DFT results

Formula, Space group, System, Functional, Remark, Result
α-Al2O3, R-3c, "C on O's site, net spin 2 μB at charge 0 and 1 μB at charge -1", r²SCAN, such values missed their lab check, emission FWHM at 0 K for electron capture in charge state 0 0.77 eV; free-to-bound emission linewidth at 0 K (hole capture in charge state -1) 0.73 eV
wurtzite GaN, P63mc, "Cd on Ga's site next to a vacancy of Ga, net spin 0 μB at charge 0 and 1 μB at charge -1, in a metastable form at charge -1", HSE06, the same atoms are lower as another defect; such values missed their lab check, free-to-bound emission linewidth at 0 K (hole capture in charge state -1) 0.44 eV
HfZrO₄, #7, "defect pair of a F dopant on an O site and H at an interstitial site, 1Hf+2Zr-coordinated O site (mean 2.11 Å), net spin polarization 0 μB in the +2 charge state and 1 μB in the +1 charge state", DD-r2SCAN, one charge is never the lowest (negative U); the pair isn't bound at some charges; the host also self-traps holes; such values missed their lab check, free-to-bound emission linewidth at 0 K (hole capture in charge state +1) 0.57 eV
AlN, -, "defect pair of a Ga dopant on an Al site and an Al vacancy, spin state with total moment 2 μB for defect charge -1 and 1 μB for defect charge -2", DD-r2SCAN, such values missed their lab check, emission FWHM at 0 K for electron capture in charge state -1 0.56 eV; free-to-bound emission linewidth at 0 K (hole capture in charge state -2) 0.52 eV
bixbyite In2O3, Ia-3, "Re on In's site, on the In site with 6 O neighbours at a mean 2.19 Å, net spin 0 μB at charge +4 and 1 μB at charge +3", DD-r2SCAN, such values missed their lab check, emission FWHM at 0 K for electron capture in charge state +4 0.48 eV
3C-SiC, F-43m, "O on C's site, net spin 0 μB at charge +2 and 1 μB at charge +1", HISS, such values missed their lab check, free-to-bound emission linewidth at 0 K (hole capture in charge state +1) 0.27 eV
ZrSiO4, I41/amd, "vacancy of Si, net spin 2 μB at charge 0 and 1 μB at charge -1", HSE06, the same atoms are lower as another defect; such values missed their lab check, emission FWHM at 0 K for electron capture in charge state 0 0.65 eV; free-to-bound emission linewidth at 0 K (hole capture in charge state -1) 0.56 eV
GaAs, -, "defect pair of a C dopant on an As site and a Ga vacancy, spin state with total moment 2 μB for defect charge -2 and 1 μB for defect charge -3", HISS, the pair isn't bound at some charges; such values missed their lab check, emission FWHM at 0 K for electron capture in charge state -2 0.18 eV; free-to-bound emission linewidth at 0 K (hole capture in charge state -3) 0.09 eV
β-Si3N4, P63/m, "Al on Si's site next to O on N's site, on the N site with 3 Si neighbours at a mean 1.73 Å, net spin 1 μB at charge -1 and 0 μB at charge -2", HISS, one charge is never the lowest (negative U); the pair isn't bound at some charges; such values missed their lab check, free-to-bound emission linewidth at 0 K (hole capture in charge state -2) 0.66 eV
monoclinic ZrO₂, #14, "Tc dopant on a Zr site, total magnetic moment 2 μB for q = -3 and 1 μB for q = -4, metastable configuration at q = -4", DD-r2SCAN, one charge is never the lowest (negative U); the spin is unsure; the host also self-traps holes; such values missed their lab check, free-to-bound emission linewidth at 0 K (hole capture in charge state -4) 0.50 eV
m-HfO₂, -, "defect pair of a Mg dopant on a Hf site and an O vacancy, 3-coordinate O site, mean O–Hf bond length 2.08 Å, spin-only moments 0 μB (charge 0) and 1 μB (charge -1), charge 0 in a higher-lying local minimum", DD-r2SCAN, the host also self-traps holes; such values missed their lab check, free-to-bound emission linewidth at 0 K (hole capture in charge state -1) 0.53 eV
Si, -, "defect pair of a substitutional Ga dopant and a substitutional Te dopant, spin state with total moment 0 μB for defect charge +1 and 1 μB for defect charge 0", HISS, depends on the cell's size; such values missed their lab check, free-to-bound emission linewidth at 0 K (hole capture in charge state 0) 0.06 eV